DFT results

AlCuSeS (No. 24) was studied in r²SCAN, where its strongest Raman line equals 282 cm-1, its strongest Raman line percent of area equals 40, its strongest Raman line efficiency equals 1000 ×10⁻⁹ per cm per sr, its total Raman efficiency equals 2600 ×10⁻⁹ per cm per sr and its mean electronic permittivity equals 6.47.
Within r²SCAN, ordered Mg₀.₂₅Zn₀.₇₅S (No. 121) is found to have a strongest Raman line of 130 cm-1, a strongest Raman line percent of area of 34, a strongest Raman line efficiency of 19 ×10⁻⁹ per cm per sr, a total Raman efficiency of 56 ×10⁻⁹ per cm per sr and a mean electronic permittivity of 4.95.